Calculations on an O atom (bonded to 4 In; 3.14 Å from the defect) at an O vacancy holding one H (charge +1; as H on metal; the missing O was bonded to 3 In and 1 Zn; nearest metals Zn at 2.0 Å, In at 2.2 Å, In at 2.5 Å, In at 2.5 Å and In at 3.6 Å) in amorphous In-Ga-Zn-O (In:Ga:Zn = 3:1:2) with HSE06 on r2SCAN geometries (remark: such values missed their lab check; a learned potential made the glass) yield a ¹⁷O C_Q of 2.63 MHz.
With r2SCAN meta-GGA, we obtain for an O atom (bonded to 1 Ga and 2 Zn; to 1 Ga and 3 Zn without the defect; 3.91 Å from the defect) at interstitial H (charge -1; as a hydroxyl; nearest metals Ga at 2.4 Å, Zn at 2.6 Å, Ga at 2.6 Å, In at 2.7 Å and In at 2.9 Å) in amorphous InGaZnO4 cooled from the melt at 3 K/ps (remark: such values missed their lab check; a learned potential made the glass; metals trap two of the electrons, and in HSE06 such forms are almost never as stable as charge +1; includes a lasting rearrangement of the glass) a ¹⁷O C_Q of 3.85 MHz and an EFG tensor asymmetry of 0.44.
Calculations on an O atom (bonded to 3 In; 3.79 Å from the defect) at interstitial H (charge -1; as H on metal; nearest metals In at 1.8 Å, In at 2.7 Å, In at 2.7 Å, In at 3.1 Å and In at 3.1 Å) in amorphous In-Ga-Zn-O (In:Ga:Zn = 10:1:1) with LAK on r2SCAN geometries (remark: such values missed their lab check; a learned potential made the glass; usually not the lowest form at this charge) yield a ¹⁷O C_Q of 4.56 MHz.
Calculations on an O atom (bonded to 3 In and 1 Zn; 2.57 Å from the defect) at an O vacancy holding two H (charge +2; as one H on metal and a hydroxyl; the missing O was bonded to 4 In and 1 Zn; nearest metals Zn at 2.0 Å, In at 2.3 Å, In at 2.6 Å, In at 2.7 Å and In at 2.8 Å) in indium zinc oxide (amorphous, 5 In per 1 Zn) with HSE06 on r2SCAN geometries (remark: such values missed their lab check; a learned potential made the glass) yield a ¹⁷O C_Q of 2.65 MHz.
Calculations on an O atom (bonded to 3 In and 1 Zn; 2.53 Å from the defect) at interstitial H (charge -1; as H on metal; nearest metals In at 1.8 Å, Zn at 1.9 Å, In at 2.5 Å, In at 2.8 Å and Zn at 2.8 Å) in indium zinc oxide (amorphous, 1 In per 1 Zn) with r2SCAN meta-GGA (remark: such values missed their lab check; a learned potential made the glass; usually not the lowest form at this charge) yield a ¹⁷O C_Q of 1.16 MHz and an EFG tensor asymmetry of 0.48.
Calculations on an O atom (neighbours Ga at 2.01 Å (which has 5 O), In at 2.18 Å (6 O), In at 2.18 Å (5 O), In at 2.19 Å (6 O); 3.07 Å from the defect) at an O vacancy (charge +2; the missing O was bonded to 3 In and 1 Ga; nearest metals Ga at 1.9 Å, In at 2.3 Å, In at 2.5 Å, In at 2.5 Å and In at 3.4 Å) in indium gallium oxide (amorphous, 3 In per 1 Ga) with LAK on r2SCAN geometries (remark: such values missed their lab check; a learned potential made the glass; includes a lasting rearrangement of the glass; the sign means little, as η is near 1) yield a ¹⁷O C_Q of 1.68 MHz and an EFG tensor asymmetry of 0.95.
Calculations on an O atom (neighbours Ga at 1.85 Å (which has 4 O), Zn at 1.94 Å (4 O), Zn at 2.08 Å (4 O), Zn at 2.24 Å (4 O); 2.65 Å from the defect) at interstitial H (charge -1; as H on metal; nearest metals Zn at 1.6 Å, Zn at 1.7 Å, Zn at 2.9 Å, Ga at 3.0 Å and Zn at 3.2 Å) in amorphous Ga-Zn oxide (Ga:Zn = 1:2) with LAK on r2SCAN geometries (remark: such values missed their lab check; a learned potential made the glass; usually not the lowest form at this charge) yield a ¹⁷O C_Q of -2.64 MHz and an EFG tensor asymmetry of 0.62.
With HSE06 on r2SCAN geometries, we obtain for an O atom (bonded to 1 In and 3 Zn; 3.36 Å from the defect) at an O vacancy (charge 0; the missing O was bonded to 1 In and 3 Zn; nearest metals Zn at 1.5 Å, Zn at 1.7 Å, Zn at 1.8 Å, In at 2.3 Å and Zn at 3.3 Å) in amorphous In-Ga-Zn-O (In:Ga:Zn = 1:1:4) (remark: such values missed their lab check; a learned potential made the glass) a ¹⁷O C_Q of 2.15 MHz.
With LAK on r2SCAN geometries, we obtain for an O atom (bonded to 4 Zn; 3.68 Å from the defect) at an O vacancy (charge 0; the missing O was bonded to 1 Ga and 3 Zn; nearest metals Ga at 1.6 Å, Zn at 1.6 Å, Zn at 1.9 Å, Zn at 2.5 Å and Zn at 3.3 Å) in amorphous In-Ga-Zn-O (In:Ga:Zn = 1:3:6) (remark: such values missed their lab check; a learned potential made the glass) a ¹⁷O C_Q of 2.19 MHz.
With r2SCAN meta-GGA, we obtain for an O atom (bonded to 2 Ga and 1 Zn; 2.88 Å from the defect) at an O vacancy holding one H (charge +1; as H on metal; the missing O was bonded to 1 In, 1 Ga and 1 Zn; nearest metals Ga at 1.7 Å, Zn at 1.9 Å, In at 2.9 Å, Zn at 3.5 Å and Ga at 3.5 Å) in amorphous In-Ga-Zn-O (In:Ga:Zn = 1:2:1) (remark: such values missed their lab check; a learned potential made the glass; includes a lasting rearrangement of the glass) a ¹⁷O C_Q of 4.71 MHz and an EFG tensor asymmetry of 0.68.
With r2SCAN meta-GGA, we obtain for an O atom (bonded to 3 In and 1 Ga at 1.97 to 2.26 Å) in indium gallium oxide (amorphous, 1 In per 1 Ga) (sample 4, generated by quenching, no defect introduced) (remark: such values missed their lab check; a learned potential made the glass) a ¹⁷O C_Q of 2.35 MHz and an EFG tensor asymmetry of 0.74.
With HSE06 on r2SCAN geometries, we obtain for an O atom (bonded to 2 In and 2 Zn; 2.79 Å from the defect) at interstitial H (charge +1; as a hydroxyl; nearest metals Zn at 2.3 Å, In at 2.6 Å, In at 2.8 Å, In at 2.9 Å and Zn at 3.2 Å) in amorphous In-Zn oxide (In:Zn = 1:2) (remark: such values missed their lab check; a learned potential made the glass) a ¹⁷O C_Q of 2.64 MHz.
Calculations on an O atom (neighbours Ga at 1.82 Å (which has 4 O), Zn at 1.88 Å (4 O), Zn at 2.01 Å (4 O), Ga at 2.22 Å (5 O); 3.53 Å from the defect) at an O vacancy (charge +2; the missing O was bonded to 2 In and 2 Zn; nearest metals Zn at 1.8 Å, Zn at 2.1 Å, In at 2.3 Å, In at 2.7 Å and Ga at 3.3 Å) in amorphous In-Ga-Zn oxide (In:Ga:Zn = 2:1:1) with HSE06 on r2SCAN geometries (remark: such values missed their lab check; a learned potential made the glass; includes a lasting rearrangement of the glass; the sign means little, as η is near 1) yield a ¹⁷O C_Q of -2.36 MHz and an EFG tensor asymmetry of 0.98.
Calculations on an O atom (bonded to 1 Ga and 3 Zn; 3.86 Å from the defect) at interstitial H (charge +1; as a hydroxyl; nearest metals Zn at 2.5 Å, In at 2.5 Å, Ga at 2.6 Å, Zn at 2.7 Å and Zn at 3.0 Å) in amorphous In-Ga-Zn oxide (In:Ga:Zn = 5:1:6) with LAK on r2SCAN geometries (remark: such values missed their lab check; a learned potential made the glass; includes a lasting rearrangement of the glass) yield a ¹⁷O C_Q of -2.60 MHz.
With HSE06 on r2SCAN geometries, we obtain for an O atom (bonded to 1 In, 1 Ga and 2 Zn; 2.93 Å from the defect) at an O vacancy holding one H (charge +1; as H on metal; the missing O was bonded to 1 In, 1 Ga and 1 Zn; nearest metals Zn at 1.7 Å, Ga at 2.0 Å, In at 2.6 Å, Ga at 3.1 Å and Ga at 3.2 Å) in amorphous In-Ga-Zn-O (In:Ga:Zn = 1:3:2) (remark: such values missed their lab check; a learned potential made the glass) a ¹⁷O C_Q of -2.50 MHz.
With HSE06 on r2SCAN geometries, we obtain for an O atom (bonded to 3 In and 1 Ga; 3.04 Å from the defect) at interstitial H (charge -1; as a hydroxyl; nearest metals Zn at 2.4 Å, In at 2.6 Å, In at 2.7 Å, In at 2.7 Å and In at 2.8 Å) in amorphous In-Ga-Zn-O (In:Ga:Zn = 5:1:3) (remark: such values missed their lab check; a learned potential made the glass; it may ionize in a larger cell; metals trap two of the electrons, and in HSE06 such forms are almost never as stable as charge +1; the sign means little, as η is near 1) a ¹⁷O C_Q of 1.68 MHz.
Calculations on an O atom (bonded to 3 In and 1 Zn; 3.74 Å from the defect) at an O vacancy holding two H (charge +2; as one H on metal and a hydroxyl; the missing O was bonded to 3 In and 1 Zn; nearest metals Zn at 2.1 Å, In at 2.1 Å, In at 2.2 Å, In at 2.7 Å and Zn at 2.8 Å) in amorphous In-Zn oxide (In:Zn = 1:3) with LAK on r2SCAN geometries (remark: such values missed their lab check; a learned potential made the glass) yield a ¹⁷O C_Q of -1.46 MHz.
Calculations on an O atom (bonded to 4 Zn; 3.03 Å from the defect) at an O vacancy (charge +2; the missing O was bonded to 4 Zn; nearest metals Zn at 2.4 Å, Zn at 2.5 Å, Zn at 2.5 Å, Zn at 2.7 Å and Zn at 3.6 Å) in amorphous Ga-Zn oxide (Ga:Zn = 1:5) with LAK on r2SCAN geometries (remark: such values missed their lab check; a learned potential made the glass) yield a ¹⁷O C_Q of 2.86 MHz.
With r2SCAN with semicore states, we obtain for an O atom (bonded to 2 In and 1 Ga at 1.84 to 2.10 Å) in amorphous In-Ga-Zn-O (In:Ga:Zn = 2:3:1) (sample 2, generated by quenching, no defect introduced) (remark: such values missed their lab check; a learned potential made the glass) a ¹⁷O C_Q of 4.90 MHz.
With HSE06 on r2SCAN geometries, we obtain for an O atom (bonded to 3 Ga; 2.34 Å from the defect) at an O vacancy (charge +2; the missing O was bonded to 3 Ga and 1 Zn; nearest metals Ga at 2.1 Å, Ga at 2.3 Å, Ga at 2.8 Å, Zn at 2.9 Å and Ga at 3.1 Å) in gallium zinc oxide (amorphous, 5 Ga per 1 Zn) (remark: such values missed their lab check; a learned potential made the glass; includes a lasting rearrangement of the glass) a ¹⁷O C_Q of 5.98 MHz.
Calculations on an O atom (bonded to 2 Ga and 1 Zn; 2.85 Å from the defect) at an O vacancy holding one H (charge +1; as H on metal; the missing O was bonded to 2 Ga and 1 Zn; nearest metals Ga at 1.8 Å, Zn at 2.1 Å, Ga at 2.3 Å, Zn at 2.9 Å and In at 3.2 Å) in amorphous In-Ga-Zn-O (In:Ga:Zn = 2:1:2) with HSE06 on r2SCAN geometries (remark: such values missed their lab check; a learned potential made the glass) yield a ¹⁷O C_Q of 5.83 MHz.
Calculations on an O atom (bonded to 4 In; 2.48 Å from the defect) at an O vacancy holding one H (charge -1; as H on metal; the missing O was bonded to 3 In; nearest metals In at 2.0 Å, In at 2.0 Å, In at 2.2 Å, In at 3.3 Å and In at 3.8 Å) in indium zinc oxide (amorphous, 2 In per 1 Zn) with LAK on r2SCAN geometries (remark: such values missed their lab check; a learned potential made the glass; the structure isn't a minimum in HSE06; it may ionize in a larger cell; metals trap two of the electrons, and in HSE06 such forms are almost never as stable as charge +1; includes a lasting rearrangement of the glass) yield a ¹⁷O C_Q of 4.44 MHz.
Calculations on an O atom (bonded to 1 In, 1 Ga and 2 Zn; 2.70 Å from the defect) at interstitial H (charge +1; as a hydroxyl; nearest metals Zn at 2.2 Å, Zn at 2.4 Å, Zn at 2.5 Å, Ga at 2.5 Å and In at 2.7 Å) in amorphous In-Ga-Zn-O (In:Ga:Zn = 1:1:2) with LAK on r2SCAN geometries (remark: such values missed their lab check; a learned potential made the glass) yield a ¹⁷O C_Q of 3.05 MHz.
With HSE06 on r2SCAN geometries, we obtain for an O atom (bonded to 2 In and 1 Ga; 3.09 Å from the defect) at an O vacancy (charge 0; the missing O was bonded to 2 In, 1 Ga and 1 Zn; nearest metals Zn at 1.7 Å, Ga at 1.7 Å, In at 2.6 Å, In at 3.0 Å and In at 3.7 Å) in amorphous In-Ga-Zn oxide (In:Ga:Zn = 3:2:1) (remark: such values missed their lab check; a learned potential made the glass) a ¹⁷O C_Q of 5.54 MHz.
Calculations on an O atom (bonded to 2 Ga and 2 Zn at 1.85 to 2.16 Å) in gallium zinc oxide (amorphous, 2 Ga per 1 Zn) (sample 1, generated by quenching, no defect introduced) with r2SCAN meta-GGA (remark: such values missed their lab check; a learned potential made the glass) yield a ¹⁷O C_Q of -3.52 MHz and an EFG tensor asymmetry of 0.83.